DFT results

* TiNbMoCu in Pmmm, no. 47, superlattice period 2 + 2: DFT (r2SCAN) average nearest-neighbor distance around Nb (CN = 14) 2.922 Å